DFT results

At the r2SCAN+rVV10 level, restructured clean m-HfO2(001) after adsorption of 11.4 HF molecules per nm² (periodic surface cell, 1.05 nm² in area) (remark: a rebuilt layer, which a real surface needn't reach) shows a highest occupied level of the slab's upper half (relative to vacuum) of -7.21 eV and a lowest unoccupied level of the slab's upper half (relative to vacuum) of -2.23 eV.

At the HSE06//r2SCAN+rVV10 level, the bare (10-10) face of beta-phase Si3N4 (periodic surface cell, 1.32 nm² in area) shows a highest occupied level of the slab's upper half (relative to vacuum) of -5.70 eV and a lowest unoccupied level of the slab's upper half (relative to vacuum) of -2.94 eV.

According to HSE06//r2SCAN+rVV10, the rearranged bare (010) surface of β-Ga2O3 after fluorine replaces 7.3 oxygen atoms per square nanometer in a ratio of 2 F to one O (periodic surface cell, 1.37 nm² in area) (remark: a rebuilt layer, which a real surface needn't reach) has a highest occupied level of the slab's upper half (relative to vacuum) of -9.80 eV and a lowest unoccupied level of the slab's upper half (relative to vacuum) of -4.07 eV.

According to r2SCAN+rVV10, α-cristobalite SiO2(101) with 4.9 F per nm², after replacing 0.6 O per nm² by 2 F each (1.63 nm² cell) has a highest occupied level of the slab's upper half (relative to vacuum) of -9.46 eV and a lowest unoccupied level of the slab's upper half (relative to vacuum) of -2.34 eV.

According to HSE06//r2SCAN+rVV10, GaN(0001) with 7.6 × 10¹⁴ HF/cm² adsorbed on an initial termination of 75% Ga–OH and 25% Ga–H2O (periodic surface cell, 1.05 nm² in area) (remark: a rebuilt layer, which a real surface needn't reach; the polar slab has an unscreened field; the starting surface has a lower form) has a highest occupied level of the slab's upper half (relative to vacuum) of -8.07 eV and a lowest unoccupied level of the slab's upper half (relative to vacuum) of -3.73 eV.

According to r2SCAN+rVV10, fluorinated rutile SnO2(110), with 4.7 terminal F and 4.7 bridging F per nm², after replacing 1.6 O per nm² by 2 F each (1.29 nm² cell) (remark: a rebuilt layer, which a real surface needn't reach; sensitive to the slab's thickness) has a highest occupied level of the slab's upper half (relative to vacuum) of -9.26 eV and a lowest unoccupied level of the slab's upper half (relative to vacuum) of -7.43 eV.

At the HSE06//r2SCAN+rVV10 level, H/AlN(10-10) with 13.0 H atoms nm⁻² adsorbed on the originally clean surface (periodic surface cell, 0.93 nm² in area) shows a highest occupied level of the slab's upper half (relative to vacuum) of -7.93 eV.

At the HSE06//r2SCAN+rVV10 level, initially bare MgO(100), after adsorbing 0.7 HF per nm² (1.41 nm² cell) shows a highest occupied level of the slab's upper half (relative to vacuum) of -6.66 eV and a lowest unoccupied level of the slab's upper half (relative to vacuum) of -1.24 eV.